Simulation summary

SCAN gives trigonal TiMoN₂ in P3m1, #156 (-3% equibiaxial strain in (101̄0)) a density of states N(E) averaged over approximately E_F ± 0.4 eV of 0.391 states/eV per atom.

r2SCAN meta-GGA predicts that orthorhombic SnFeGe in Ima2, #46 (FM spin arrangement) has a density of states N(E) averaged over approximately E_F ± 0.4 eV of 0.432 states/eV per atom, a spin polarisation of the electronic states near the Fermi level of -13.67 % and a largest single-site spin moment (m_max) of 2.032 Bohr magnetons.

DFT-LDA predicts that spinel Mg₂VO₄ (shear strain of +2.4% between the [001] and [110] directions) (remark: doubtful) has a density of states N(E) averaged over approximately E_F ± 0.4 eV of 0.378 states/eV per atom and a spin polarisation of the electronic states near the Fermi level of 97.12 %.

DFT (PBE) predicts that NiCo2O4 in Fd-3m has a density of states N(E) averaged over approximately E_F ± 0.4 eV of 0.558 states/eV per atom, a spin polarisation of the electronic states near the Fermi level of -63.47 % and a largest single-site spin moment (m_max) of 1.283 Bohr magnetons.